* Nb14WFe [P4/mmm], neutral Nb vacancy (site 4 of 5), 32-atom cell: HISS (remark: doubtful) M_tot per cell 2.108 μ_B
* tetragonal TiWCo₃Al₃ [P-4m2, No. 115], manganese-on-tungsten substitution (Mn_W), 1 in 4: HSE06 electronic density of states near the Fermi level (within about 0.4 eV) 0.279 states/eV per atom, spin polarisation in the vicinity of the Fermi level -19.32 %, M_tot per cell 28.91 μ_B, largest single-site spin moment (m_max) 3.807 μ_B
* orthorhombic Ti₅WGe₂Si₂ [Cmmm, No. 65], (010) slab, 8.7 Å film: r²SCAN+SOC theoretical energy gap 0.00 eV
* tetragonal MgCdSSe [P4/mmm, No. 123]: PET-OMAD-S (machine-learned potential) bulk modulus B_0 72 GPa
* tetragonal LaRuGe₃ [I4mm, No. 107], neutral vacant lanthanum site (Va_La), 25-atom cell, from the pure elements: PBEsol energy of formation 5.03 eV
* tetragonal Na₂TlPO₄ [I-42m, No. 121], sulfur-on-oxygen substitution (S_O), 1 in 16: r2SCAN (remark: doubtful) ΔE_sub 2.63 eV
* rhombohedral Pb₃SnO₆ [R-3, No. 148], (11-20) slab, 8.9 Å film: HSE06 (remark: doubtful: the cells may differ in a second way, such as a distortion that only some of them made, so their differences needn't come from the stated change) theoretical smallest valence-to-conduction band gap at the same k-point 2.264 eV
* cubic LiScPdSn [F-43m, No. 216]: PBEsol harmonic mean of the directional hole effective masses 0.357 m_0, shear modulus (VRH average) 56.93 GPa, E_VRH 143.9 GPa, C11 143.0 GPa, C12 81.19 GPa
* W3MoGeSi7 [Imm2], Nb substituting for W (next to 1 Ge and 9 Si), 1 in 9: MACE-MPA-0 (machine-learned potential) ΔE_sub -0.43 eV
* orthorhombic LuB₂C [Pbam, No. 55], (100) slab, 13.3 Å film: LDA electronic density of states near the Fermi level (within about 0.2 eV) 0.207 states/eV per atom
* PbClI [P3m1], sheet, 1 layer: vdW-DF-cx (remark: doubtful) IP 6.53 eV
* double perovskite In₂MnNiO₆, (010) slab, 5.3 Å film: HSE06 (remark: doubtful: the result may have an error that comes from the set-up or the analysis) largest single-site spin moment (m_max) 2.704 μ_B
* monoclinic Cs₂IBr₃ [Cm, No. 8]: mTASK theoretical energy gap 3.04 eV
* monoclinic Mg₃Ag₂Ga₉ [C2/m, No. 12], (100) slab, 12.0 Å film: r2SCAN (remark: doubtful) electronic density of states near the Fermi level (within about 0.2 eV) 0.316 states/eV per atom
* trigonal SrMgAg₂Ga₂ [P-3m1, No. 164]: PET-OMat-S (machine-learned potential) shear modulus (VRH average) 24.08 GPa, E_VRH 61.62 GPa, C11 97.44 GPa, C12 39.44 GPa, C13 23.60 GPa, C33 64.84 GPa
* triclinic Sc₅SeS₅ [P-1, No. 2], (010) slab, 16.4 Å film: r2SCAN ⟨d_NN⟩ 2.530 Å, vertical distance between the film's topmost and bottommost nuclei 15.10 Å, separation of the closest pair of atoms 2.418 Å